First-principles data

PBEsol+D3 run on PbCdAu₂S₂Se₂ [Fmm2] finished: average DOS within approximately ±0.2 eV of the Fermi level = 0.393 states/eV per atom
DFT-LDA run on PtF₂Br₂ [Cmmm] finished: Voigt–Reuss–Hill shear modulus = 23.29 GPa, Hill-averaged Young's modulus = 60.26 GPa, VRH Poisson's ratio = 0.294
r2SCAN meta-GGA run on Hf₂GePtS₈ [C2/m] finished: hole conductivity effective mass (directional harmonic mean) = 0.709 mₑ
DFT (PBEsol) run on AgCuCl₂ [P4̄m2] finished: hole conductivity effective mass (directional harmonic mean) = 0.549 mₑ, Voigt–Reuss–Hill shear modulus = 4.53 GPa, Hill-averaged Young's modulus = 13.17 GPa, C11 = 54.70 GPa, C12 = 36.85 GPa
TASK run on HfSiC₂ [P6₃mc] finished: CBM effective mass = 0.34 mₑ
PET-OMat-S (machine-learned potential) run on Fe₂BaPAs [I4mm], uniaxial ε_[100] = +1.5%, ε_⊥ = 0 finished: lowest optical-branch frequency at the BZ center (negative for an imaginary mode) = 88.09 cm^-1
PET-OMAD-S+D3(BJ) (machine-learned potential) run on Al3BN2P2 [P-4m2] finished: compression modulus = 151 GPa
PBEsol+DMFT run on SnTiZr [P4/nmm] finished: largest local d moment surviving at long times in the paramagnet = 0.410 μB, largest instantaneous d-shell moment m_inst = 1.696 μB, quasiparticle mass enhancement 1/Z = 1.336
r2SCAN meta-GGA run on CuRh₂Mo [I4/mmm] finished: mean atomic volume = 13.6 Å3/atom
mBEEF run on Be₂LiKSb₂ [P3̄m1] finished: CBM effective mass = 0.38 mₑ
SCAN run on lonsdaleite-type elemental tin, under biaxial strain of -0.5% in the (0001) plane finished: average DOS within approximately ±0.2 eV of the Fermi level = 0.052 states/eV per atom
HSE06 hybrid DFT run on HfAu₂Cs₂Se₃S [P1], using the Cs₂Ag₂HfSe₃S cell parameters finished: theoretical bandgap = 1.83 eV
r2SCAN meta-GGA run on ScRbO₂ [P4/nmm], P = 3 GPa finished: lowest optical-branch frequency at the BZ center (negative for an imaginary mode) = 75.94 cm^-1, average high-frequency dielectric constant = 3.164, isotropically averaged refractive index n(λ → ∞) = 1.779, birefringence n_∥ − n_⊥ relative to the optic axis = 0.063
rev-vdW-DF2 run on inverse spinel dizinc stannate [Imma] finished: mean atomic volume = 12.1 Å3/atom
DFT (PBEsol) run on Ti2CP [P63/mmc] (remark: without LO-TO splitting) finished: highest optical phonon frequency at Γ = 590 cm^-1
r2SCAN meta-GGA run on IrMo₃ [P2/m] finished: average DOS within approximately ±0.2 eV of the Fermi level = 0.926 states/eV per atom, ⟨v_F⟩ = 4.250 10⁵ m/s